{"formula": "neutral F atom interacting with a neutral Mn atom in vacuum", "case": "sign convention: + for a positive Mn end, state: lowest found", "xc": "scalar-relativistic r²SCAN", "electric dipole moment at an internuclear distance of 0.9 Å [D]": -3.74, "electric dipole moment at an internuclear distance of 1 Å [D]": -1.98, "electric dipole moment at an internuclear distance of 1.1 Å [D]": -1.40, "electric dipole moment at an internuclear distance of 1.2 Å [D]": -0.73, "electric dipole moment at an internuclear distance of 1.3 Å [D]": 0.07, "electric dipole moment at an internuclear distance of 1.4 Å [D]": 0.72}
{"formula": "neutral Si atom interacting with a neutral Ga atom in vacuum", "case": "sign convention: + for a positive Ga end, state: lowest found", "xc": "scalar-relativistic r²SCAN", "electric dipole moment at an internuclear distance of 0.2 Å [D]": -0.15, "electric dipole moment at an internuclear distance of 0.25 Å [D]": -0.32, "electric dipole moment at an internuclear distance of 0.3 Å [D]": 0.85, "electric dipole moment at an internuclear distance of 0.35 Å [D]": -2.10, "electric dipole moment at an internuclear distance of 0.4 Å [D]": -0.22, "electric dipole moment at an internuclear distance of 0.45 Å [D]": -0.03}
{"formula": "gaseous GaF3", "xc": "ωB97X-D3(BJ)", "dipole moment μ [D]": 0.02}
{"formula": "gaseous Sn3(Me)6S3", "case": "from the crystal with space group P43212, 4 formula units per primitive cell", "xc": "rev-vdW-DF2", "dipole moment μ [D]": 1.50, "average Sn–S bond length [Å]": 2.438, "average Sn–C bond length [Å]": 2.159}
{"formula": "gaseous triplet CuH(SiH3)Cl", "xc": "ωB97X-D3(BJ)", "remark": "a species has a lower, rearranged form; a species is a high-lying triplet, not what would really form", "dipole moment μ [D]": 3.44}
{"formula": "gaseous cyclo[C(CHCH2)CHCHCHCHCH]", "xc": "PBE0-D3(BJ)", "dipole moment μ [D]": 0.19, "ε_HOMO [eV]": -6.61, "computed HOMO–LUMO energy gap [eV]": 5.45, "zero-point vibrational energy [kJ mol⁻¹]": 351.4, "S°(298 K) [J/(mol K)]": 340}
{"formula": "gaseous AlH2(tBu)", "case": "name: (tert-butyl)dihydridoaluminium", "xc": "ωB97M-V without VV10//ωB97X-D3(BJ)", "μ [D]": 0.67}
{"formula": "neutral Rh atom interacting with a neutral Ba atom in vacuum", "case": "sign convention: + for a positive Ba end, state: lowest found", "xc": "scalar-relativistic r²SCAN", "electric dipole moment at an internuclear distance of 1.4 Å [D]": 4.78, "electric dipole moment at an internuclear distance of 1.5 Å [D]": 5.20, "electric dipole moment at an internuclear distance of 1.6 Å [D]": 5.48, "electric dipole moment at an internuclear distance of 1.8 Å [D]": 5.65, "electric dipole moment at an internuclear distance of 2 Å [D]": 5.46, "electric dipole moment at an internuclear distance of 2.2 Å [D]": 5.17}
{"formula": "neutral Al atom interacting with a neutral Sr atom in vacuum", "case": "sign convention: + for a positive Sr end, state: lowest found", "xc": "scalar-relativistic r²SCAN", "electric dipole moment at an internuclear distance of 0.2 Å [D]": -0.95, "electric dipole moment at an internuclear distance of 0.25 Å [D]": 2.02, "electric dipole moment at an internuclear distance of 0.3 Å [D]": 1.18, "electric dipole moment at an internuclear distance of 0.35 Å [D]": 1.54, "electric dipole moment at an internuclear distance of 0.4 Å [D]": 2.73, "electric dipole moment at an internuclear distance of 0.45 Å [D]": 2.89}
{"formula": "gaseous RhH(cod)", "case": "cod: 1,5-cyclooctadiene", "xc": "ωB97X-D3(BJ)", "dipole moment μ [D]": 2.25}
{"formula": "gaseous Hf(N(CH3)2)3Cp", "xc": "ωB97X-D3(BJ)", "dipole moment μ [D]": 0.23}
{"formula": "gaseous Cr(CO)5(PH3)", "xc": "PBE0-D3(BJ)", "dipole moment [D]": 3.67, "ε_HOMO [eV]": -6.87, "computed HOMO-LUMO energy gap [eV]": 5.49, "ZPVE [kJ mol⁻¹]": 187.4, "S°(298 K) [J/(mol K)]": 483, "harmonic IR peak position of the most intense band [cm^-1]": 2070}
{"formula": "gaseous NF", "case": "name: nitrogen monofluoride", "xc": "ωB97M-V without VV10//ωB97X-D3(BJ)", "μ [D]": 0.17}
{"formula": "neutral S atom interacting with a neutral Xe atom in vacuum", "case": "sign convention: + for a positive Xe end, state: lowest found", "xc": "scalar-relativistic r²SCAN", "electric dipole moment at an internuclear distance of 0.25 Å [D]": 4.75, "electric dipole moment at an internuclear distance of 0.3 Å [D]": 0.59, "electric dipole moment at an internuclear distance of 0.35 Å [D]": -3.85, "electric dipole moment at an internuclear distance of 0.4 Å [D]": -3.76, "electric dipole moment at an internuclear distance of 0.45 Å [D]": -3.51, "electric dipole moment at an internuclear distance of 0.5 Å [D]": -2.93}
{"formula": "gaseous Ta(O)H", "case": "name: hydridooxotantalum", "xc": "ωB97M-V without VV10//ωB97X-D3(BJ)", "remark": "a ground state's spin is unsure", "μ [D]": 4.19}
{"formula": "gaseous MoO2Cl2(OH2)", "case": "name: aquadichlorodioxomolybdenum", "xc": "ωB97M-V without VV10//ωB97X-D3(BJ)", "μ [D]": 4.18}